Computed values

## Sn₂NiPdLa₂ in P6̄m2
GGA-PBEsol results
crystal density: 8.053 g cm⁻³
mean nearest-neighbour (NN) spacing: 2.873 Å
a: 4.644 Å
c-axis length: 7.511 Å
mean Sn-site bond distance (CN = 3): 2.681 Å